Simulation summary

At the PBE level, Sb substituting for Ge (site 1 of 2) in CuGaGe2O6 [R3] (1 in 8) shows a density of states within about 0.4 eV of the Fermi energy of 0.143 states/eV per atom.

According to LDA, Mo_Zr in ZrHf2CN2 [#139] (substitution level 1/5) has a density of states within about 0.4 eV of the Fermi energy of 0.255 states/eV per atom.

According to PBEsol, TaP (tantalum phosphide) [#194] has a density of states within about 0.4 eV of the Fermi energy of 0.337 states/eV per atom.

According to PBE, Pb_As (site 2 of 2) in Nb3AsP2 [#44] (with 16.7% lead) has a density of states within about 0.4 eV of the Fermi energy of 0.334 states/eV per atom.

At the PBEsol level, P_Ge in Pb2CGe [#115] (with 12.5% phosphorus) shows a density of states within about 0.4 eV of the Fermi energy of 0.301 states/eV per atom.

According to MS2, Pd2SrGe2 [#139] has a density of states within about 0.4 eV of the Fermi energy of 0.535 states/eV per atom.

According to LAK, TaSiCSn [#25] has a density of states within about 0.4 eV of the Fermi energy of 0.429 states/eV per atom.

At the PBE level, Li substituting for Mg in MgScB4 [Pmmm] (1 in 4) shows a density of states within about 0.4 eV of the Fermi energy of 0.190 states/eV per atom.

At the PBE level, Cl_S in NiS (nickel(II) sulfide) [#164] (substitution level 1/18) shows a density of states within about 0.4 eV of the Fermi energy of 0.782 states/eV per atom.

According to PBE+D3(BJ), V_S[0] (site 2 of 6) in NbTaPdS6 [#8] (27 atoms per supercell) has a density of states within about 0.4 eV of the Fermi energy of 0.275 states/eV per atom.

At the rev-vdW-DF2 level, ZrTiS3Se [P3m1] shows a density of states within about 0.4 eV of the Fermi energy of 0.286 states/eV per atom.

At the r2SCAN+rVV10 level, Zr (zirconium) [#63] (with -1.5% equibiaxial strain applied parallel to (10-10)) shows a density of states within about 0.4 eV of the Fermi energy of 0.948 states/eV per atom.

At the PBEsol level, P_S in NaCl-type scandium monosulfide (substitution level 1/16) shows a density of states within about 0.4 eV of the Fermi energy of 0.492 states/eV per atom.

At the r²SCAN level, TlNi2S2 [#139] shows a density of states within about 0.4 eV of the Fermi energy of 0.877 states/eV per atom.

At the GFN1-xTB (tight binding) level, Sb_Si (site 11 of 13) in Si13C3 [#6] (with 3.85% antimony) shows a density of states within about 0.4 eV of the Fermi energy of 0.214 states/eV per atom.

According to LDA, VScB4 [#47] has a density of states within about 0.4 eV of the Fermi energy of 0.240 states/eV per atom.

At the PBE level, Hf4C3N [#221] shows a density of states within about 0.4 eV of the Fermi energy of 0.186 states/eV per atom.

At the r2SCAN+D3(BJ) level, V_S[0] (site 7 of 8) in MoW2NbS8 [#156] (36 atoms per supercell) shows a density of states within about 0.4 eV of the Fermi energy of 0.231 states/eV per atom.

At the r²SCAN level, VNb2CN2 [#139] shows a density of states within about 0.4 eV of the Fermi energy of 0.504 states/eV per atom.

According to PBEsol, Cl substituting for N (next to 4 Ta and 2 W) in TaWN2 [Pmm2] (1 in 16) has a density of states within about 0.4 eV of the Fermi energy of 0.398 states/eV per atom.

According to PBE+D3(BJ), Te_Se (site 3 of 4) in Sn3HfSe8 [#10] (substitution level 1/16) has a density of states within about 0.4 eV of the Fermi energy of 0.187 states/eV per atom.

At the optB88-vdW level, SnPbNb6 [#200] (remark: doubtful) shows a density of states within about 0.4 eV of the Fermi energy of 1.062 states/eV per atom.

According to PBEsol, Hf2CO [R-3m] has a density of states within about 0.4 eV of the Fermi energy of 0.273 states/eV per atom.

At the r2SCAN+D3(BJ) level, TiPt3SSe7 [Pm] shows a density of states within about 0.4 eV of the Fermi energy of 0.121 states/eV per atom.